First-principles data

* Pd$_{2}$Pt$_{9}$In (P4/mmm, No. 123): r2SCAN mean Bader basin volume (Pd) 13.6 Å³, mean Bader basin volume (Pt) 16.3 Å³, mean Bader basin volume (In) 12.4 Å³
* Ca6VO8 (I4/mmm): r²SCAN+U mean Bader basin volume (Ca) 11.8 Å³, mean Bader basin volume (V) 7.1 Å³, mean Bader basin volume (O) 16.1 Å³
* Ca$_{2}$CrAl$_{3}$ (P6$_{3}$/mmc, No. 194): r2SCAN mean Bader basin volume (Ca) 14.7 Å³, mean Bader basin volume (Cr) 22.2 Å³, mean Bader basin volume (Al) 25.6 Å³
* Au$_{3}$Ge (Pmm2, No. 25): r2SCAN mean Bader basin volume (Au) 18.5 Å³, mean Bader basin volume (Ge) 15.6 Å³
* Mg$_{4}$Pd$_{3}$Pt$_{2}$ (P-3m1, No. 164): r2SCAN mean Bader basin volume (Mg) 5.3 Å³, mean Bader basin volume (Pd) 21.7 Å³, mean Bader basin volume (Pt) 26.6 Å³
* Au$_{2}$GaAl$_{6}$ (Immm, No. 71): r2SCAN mean Bader basin volume (Au) 39.3 Å³, mean Bader basin volume (Ga) 31.4 Å³, mean Bader basin volume (Al) 8.8 Å³
* Cr$_{2}$IrN (R3m, No. 160): r2SCAN mean Bader basin volume (Cr) 8.9 Å³, mean Bader basin volume (Ir) 17.7 Å³, mean Bader basin volume (N) 9.1 Å³
* CeCm$_{4}$O$_{10}$ (I4/mmm, No. 139): r2SCAN mean Bader basin volume (Ce) 14.9 Å³, mean Bader basin volume (Cm) 15.0 Å³, mean Bader basin volume (O) 12.4 Å³
* magnesium rhodium copper boride MgRh2CuB (P4/mmm, no. 123): r2SCAN mean Bader basin volume (Mg) 5.7 Å³, mean Bader basin volume (Rh) 19.7 Å³, mean Bader basin volume (Cu) 13.2 Å³, mean Bader basin volume (B) 6.7 Å³
* YPb2 (Cmcm): r2SCAN mean Bader basin volume (Y) 18.3 Å³, mean Bader basin volume (Pb) 33.7 Å³
* C$_{4}$H$_{16}$B$_{10}$ (C2/c, No. 15): r²SCAN+rVV10 mean Bader basin volume (C) 11.8 Å³, mean Bader basin volume (H) 9.1 Å³, mean Bader basin volume (B) 5.8 Å³
* K$_{3}$WF$_{7}$ (Cm, No. 8): r²SCAN+U mean Bader basin volume (K) 19.9 Å³, mean Bader basin volume (W) 11.0 Å³, mean Bader basin volume (F) 15.8 Å³
* tetragonal BIT: r2SCAN mean Bader basin volume (Bi) 17.6 Å³, mean Bader basin volume (Ti) 6.7 Å³, mean Bader basin volume (O) 12.3 Å³
* Rb$_{2}$BaMgBr$_{6}$ (P2$_{1}$/c, No. 14): r²SCAN+rVV10 mean Bader basin volume (Rb) 29.3 Å³, mean Bader basin volume (Ba) 27.7 Å³, mean Bader basin volume (Mg) 6.0 Å³, mean Bader basin volume (Br) 42.9 Å³
* La$_{2}$IrPtZn (P4/nmm, No. 129): r2SCAN mean Bader basin volume (La) 22.3 Å³, mean Bader basin volume (Ir) 31.6 Å³, mean Bader basin volume (Pt) 29.0 Å³, mean Bader basin volume (Zn) 14.1 Å³
* KCo4(PO4)3 (Pnnm): r²SCAN+U mean Bader basin volume (K) 19.9 Å³, mean Bader basin volume (Co) 9.8 Å³, mean Bader basin volume (P) 2.8 Å³, mean Bader basin volume (O) 14.5 Å³
* Na$_{5}$AgSi$_{2}$S$_{7}$ (C2/c, No. 15): r2SCAN mean Bader basin volume (Na) 9.9 Å³, mean Bader basin volume (Ag) 24.8 Å³, mean Bader basin volume (Si) 5.8 Å³, mean Bader basin volume (S) 34.3 Å³
* ZrV$_{3}$B$_{4}$ (Pmm2, No. 25): r2SCAN mean Bader basin volume (Zr) 12.7 Å³, mean Bader basin volume (V) 9.8 Å³, mean Bader basin volume (B) 9.8 Å³
* SrSn$_{2}$ (P6$_{3}$mc, No. 186): r2SCAN mean Bader basin volume (Sr) 22.1 Å³, mean Bader basin volume (Sn) 39.8 Å³
* RbTaOBr2Cl2 (C2): r²SCAN+rVV10 mean Bader basin volume (Rb) 26.0 Å³, mean Bader basin volume (Ta) 10.7 Å³, mean Bader basin volume (O) 14.8 Å³, mean Bader basin volume (Br) 34.9 Å³, mean Bader basin volume (Cl) 32.4 Å³
* La2Pd2Al (P4/mbm): r2SCAN mean Bader basin volume (La) 22.3 Å³, mean Bader basin volume (Pd) 25.2 Å³, mean Bader basin volume (Al) 24.5 Å³
* Sr$_{2}$Au$_{5}$Ga$_{2}$ (P4/mmm, No. 123): r2SCAN mean Bader basin volume (Sr) 17.7 Å³, mean Bader basin volume (Au) 25.4 Å³, mean Bader basin volume (Ga) 16.7 Å³
* Ni2Ir (Cmcm): r2SCAN mean Bader basin volume (Ni) 10.0 Å³, mean Bader basin volume (Ir) 15.7 Å³
* Ca$_{2}$FePdO$_{6}$ (C2/m, No. 12): r²SCAN+U mean Bader basin volume (Ca) 11.4 Å³, mean Bader basin volume (Fe) 6.9 Å³, mean Bader basin volume (Pd) 10.6 Å³, mean Bader basin volume (O) 12.0 Å³
* NiPS (Pca2$_{1}$, No. 29): r2SCAN mean Bader basin volume (Ni) 10.3 Å³, mean Bader basin volume (P) 15.0 Å³, mean Bader basin volume (S) 17.4 Å³
* PbScPuO$_{6}$ (P-31c, No. 163): r²SCAN+U mean Bader basin volume (Pb) 22.0 Å³, mean Bader basin volume (Sc) 8.6 Å³, mean Bader basin volume (Pu) 13.2 Å³, mean Bader basin volume (O) 15.6 Å³
* MoPd$_{6}$Pt$_{2}$ (C2/m, No. 12): r2SCAN mean Bader basin volume (Mo) 12.6 Å³, mean Bader basin volume (Pd) 14.7 Å³, mean Bader basin volume (Pt) 16.8 Å³
* LiCrSnCl$_{6}$ (P-31c, No. 163): r²SCAN+U mean Bader basin volume (Li) 3.6 Å³, mean Bader basin volume (Cr) 9.2 Å³, mean Bader basin volume (Sn) 22.4 Å³, mean Bader basin volume (Cl) 29.4 Å³
* YbIrGe$_{3}$ (I4mm, No. 107): r2SCAN mean Bader basin volume (Yb) 16.7 Å³, mean Bader basin volume (Ir) 23.8 Å³, mean Bader basin volume (Ge) 18.3 Å³
* CeCd (P4/mmm, No. 123): r2SCAN mean Bader basin volume (Ce) 26.1 Å³, mean Bader basin volume (Cd) 32.5 Å³
* U$_{3}$ScSb$_{5}$ (P6$_{3}$/mcm, No. 193): r²SCAN+rVV10 mean Bader basin volume (U) 22.8 Å³, mean Bader basin volume (Sc) 11.8 Å³, mean Bader basin volume (Sb) 30.7 Å³
* Sr$_{6}$PoSe$_{5}$ (C2/m, No. 12): r²SCAN+rVV10 mean Bader basin volume (Sr) 19.9 Å³, mean Bader basin volume (Po) 51.8 Å³, mean Bader basin volume (Se) 42.3 Å³